{"compound": "Ba4P2S", "space_group": "I41/amd", "system": "neutral F interstitial, 28-atom cell", "method": "PBEsol", "remark": "doubtful: differences from other cells or methods may come from unequal k-meshes, smearings or other settings", "maximum site-projected spin moment [μ_B]": 0.135}
{"compound": "BiMnCa2O6", "space_group": "C2/m, No. 12", "system": "(010) slab, 5.6 Å thin film", "method": "r2SCAN", "remark": "not the ground state", "maximum site-projected spin moment [μ_B]": 1.747}
{"compound": "CrAsSe", "space_group": "P2_13, No. 198", "method": "mBEEF", "maximum site-projected spin moment [μ_B]": 3.130}
{"compound": "YMo2W2Cu3O12", "space_group": "C2/m", "method": "EV93", "remark": "doubtful: differences from other cells or methods may come from unequal k-meshes, smearings or other settings", "maximum site-projected spin moment [μ_B]": 1.933}
{"compound": "Cr2VScO6", "space_group": "R3, No. 146", "method": "r2SCAN", "remark": "doubtful: the cell isn't fully relaxed", "maximum site-projected spin moment [μ_B]": 2.531}
{"compound": "PuOF", "space_group": "P4/nmm, No. 129", "system": "(100) slab, 5.9 Å thin film", "method": "PBEsol", "maximum site-projected spin moment [μ_B]": 4.221}
{"compound": "CrNaK2H6", "space_group": "Fm-3m, No. 225", "method": "TASK", "maximum site-projected spin moment [μ_B]": 3.287}
{"compound": "MgCoCrS4", "space_group": "Imma", "method": "PBEsol+SOC", "maximum site-projected spin moment [μ_B]": 2.776, "largest magnitude of the atomic orbital moment μL [μ_B]": 0.021}
{"compound": "Cr2MnGeS6", "space_group": "R3, No. 146", "method": "HSE06", "maximum site-projected spin moment [μ_B]": 3.753}
{"compound": "VK2Cl3F", "space_group": "Immm, No. 71", "system": "(010) slab, 7.3 Å thin film", "method": "LDA+U", "remark": "not the ground state", "maximum site-projected spin moment [μ_B]": 2.820}
{"compound": "SrTiF5", "space_group": "C2/c", "method": "PBEsol", "maximum site-projected spin moment [μ_B]": 0.734}
{"compound": "VCdO3", "space_group": "Pnma, No. 62", "system": "(100) slab, 21.4 Å thin film", "method": "r2SCAN", "maximum site-projected spin moment [μ_B]": 0.787}
{"compound": "OsK2CsO4", "space_group": "I-4m2, No. 119", "system": "(100) slab, 6.4 Å thin film", "method": "HSE06", "maximum site-projected spin moment [μ_B]": 0.405}
{"compound": "AlFeSr2O6", "space_group": "P4/mmm, No. 123", "method": "r2SCAN", "maximum site-projected spin moment [μ_B]": 2.881}
{"compound": "CdI2-type VBr2", "space_group": "P-3m1", "method": "r2SCAN+D3(BJ)", "remark": "not the ground state", "maximum site-projected spin moment [μ_B]": 2.719}
{"compound": "MnInF3", "space_group": "C2/m, No. 12", "method": "r2SCAN+rVV10", "remark": "not the ground state", "maximum site-projected spin moment [μ_B]": 4.361}
{"compound": "RuBa2NaO6", "space_group": "Fm-3m, No. 225", "system": "(110) slab, 5.8 Å thin film", "method": "r2SCAN", "maximum site-projected spin moment [μ_B]": 0.513}
{"compound": "wurtzite-stannite Cu2MgSiS4", "system": "substitutional Re impurity at the Cu site (Re_Cu), 1 of 8 replaced", "method": "PBEsol+SOC", "remark": "doubtful: differences from other cells or methods may come from unequal k-meshes, smearings or other settings", "maximum site-projected spin moment [μ_B]": 1.075}
{"compound": "OsNbLi2O6", "space_group": "R-3, No. 148", "method": "HSE06", "remark": "not the ground state", "maximum site-projected spin moment [μ_B]": 1.417}
{"compound": "VZrI6", "space_group": "P-31m, No. 162", "method": "r2SCAN+D3(BJ)", "remark": "not the ground state", "maximum site-projected spin moment [μ_B]": 2.647}
{"compound": "Li5CrCl8", "space_group": "Cmmm", "method": "LDA", "maximum site-projected spin moment [μ_B]": 2.895}
{"compound": "PbMn2Cl6", "space_group": "P-31m", "method": "r2SCAN+rVV10", "maximum site-projected spin moment [μ_B]": 4.578}
{"compound": "InRuI6", "space_group": "C2, No. 5", "method": "rev-vdW-DF2", "maximum site-projected spin moment [μ_B]": 0.632}
{"compound": "VRb2F2Br4", "space_group": "I4/mmm, No. 139", "system": "(100) slab, 11.2 Å thin film", "method": "PBEsol", "maximum site-projected spin moment [μ_B]": 0.940}